According to HSE06, Ba₂AgLiTe₂F₂ (P4̄m2) has a volume per atom of 25.0 Å³/atom.
At the r2SCAN level, Ta5C3Sb2 (R-3m) shows a heat of formation of -0.40 eV atom⁻¹.
At the r2SCAN+rVV10 level, CuAgSi₄N₆ (P6̄m2) shows a volume per atom of 10.7 Å³/atom.
At the PBEsol level, the potassium cadmium mercury arsenide KCd₂Hg₂As₃ (R3̄m) shows a heat of formation of -0.13 eV atom⁻¹.
At the HSE06 level, the lithium niobium vanadium sulfide Li₂NbVS₄ (P6̄m2) shows a me* of 0.53 m₀.
According to r2SCAN-L, InAl₄P₄Sb (R3m) ((0001) plane strained biaxially by +1%) has a me* of 0.38 m₀.
At the r2SCAN level, InSeO₃F (P1̄) shows a me* of 0.79 m₀.
At the N12 level, YGeTaO6 (P312) shows a Voigt–Reuss–Hill shear modulus of 78.68 GPa, a VRH-averaged elastic modulus E of 204.2 GPa, an elastic tensor component C11 of 322.8 GPa, an elastic tensor component C12 of 146.6 GPa and an elastic tensor component C13 of 108.2 GPa.